Computed values

Task: estimate the PBEsol result for Cd8Se5Te3 (P3m1).
Answer: softest optical mode frequency at q = 0 (negative if unstable) 15.04 1/cm, mean κ_lat (T = 300 K) 3.191 W m⁻¹ K⁻¹, phonon thermal conductivity perpendicular to the c-axis at 300 K 3.320 W m⁻¹ K⁻¹, c-axis component of the lattice thermal conductivity tensor at 300 K 2.933 W m⁻¹ K⁻¹ and lattice thermal conductivity (κxx + κyy + κzz)/3 at 300 K with one isotope per element 3.228 W m⁻¹ K⁻¹

Task: estimate the SevenNet-l3i5 (machine-learned potential) result for ZnHfN2 (R-3m, no. 166).
Answer: softest optical mode frequency at q = 0 (negative if unstable) -79.87 1/cm

Task: estimate the MACE-MPA-0 (machine-learned potential) result for Y2SbO2 (I4/mmm, no. 139).
Answer: softest optical mode frequency at q = 0 (negative if unstable) 58.39 1/cm

Q: What does HSE06 give for zirconium monogermanide (Cmcm, no. 63) (-1.5% biaxial strain in the (001) plane)?
A: The softest optical mode frequency at q = 0 (negative if unstable) is 109.3 1/cm.

Task: estimate the optB88-vdW result for Sn2TiS3Se3 (P3m1).
Answer: softest optical mode frequency at q = 0 (negative if unstable) -35.42 1/cm

Q: What does PBEsol give for AuAlSSe (I212121, no. 24)?
A: The softest optical mode frequency at q = 0 (negative if unstable) is -38.02 1/cm.

Q: What does r²SCAN give for AlBP2 (P3m1)?
A: The softest optical mode frequency at q = 0 (negative if unstable) is 88.28 1/cm.

Task: estimate the r²SCAN result for MgSc3Ru2 (P4/mmm, no. 123).
Answer: softest optical mode frequency at q = 0 (negative if unstable) 86.30 1/cm

Task: estimate the r2SCAN+D3(BJ)-ATM result for Al2Hf2O7 (C2/m, no. 12).
Answer: softest optical mode frequency at q = 0 (negative if unstable) -87.94 1/cm, average high-frequency dielectric constant 3.597 and polarization-averaged long-wavelength refractive index 1.897

Q: What does MACE-MPA-0 (machine-learned potential) give for Sr2Cu2ZrSe5 (C2/m, no. 12)?
A: The softest optical mode frequency at q = 0 (negative if unstable) is 46.91 1/cm.

Task: estimate the PET-MAD-S 1.6 (machine-learned potential) result for Mo2RuIr5Al4 (I4/mmm) (-1.6% uniaxial strain along [100]).
Answer: softest optical mode frequency at q = 0 (negative if unstable) -113.6 1/cm

Task: estimate the HSE06 result for Co3Si (P63/mmc, no. 194) (-2.4% uniaxial strain along [0001]).
Answer: softest optical mode frequency at q = 0 (negative if unstable) -45.99 1/cm

Q: What does PBEsol give for RuPd3 (Pm-3m, no. 221)?
A: The softest optical mode frequency at q = 0 (negative if unstable) is 163.3 1/cm, the dimensionless electron–phonon coupling λel-ph is 0.352 and the electronic mean free path at T = 300 K is 6.325 nm.

Q: What does PET-OMat-S (machine-learned potential) give for ordered In0.8Al0.2P0.2As0.8 (R3m, no. 160) (-3% uniaxial strain along [11-20], other dimensions held)?
A: The softest optical mode frequency at q = 0 (negative if unstable) is 32.43 1/cm.

Q: What does PBEsol give for V2In (I4/mmm, no. 139) (-2% biaxial strain in the (001) plane)?
A: The softest optical mode frequency at q = 0 (negative if unstable) is 165.2 1/cm.

Q: What does r²SCAN give for RbIn2TlSe4 (P-6m2, no. 187)?
A: The softest optical mode frequency at q = 0 (negative if unstable) is 33.07 1/cm, the average high-frequency dielectric constant is 7.685 and the polarization-averaged long-wavelength refractive index is 2.772.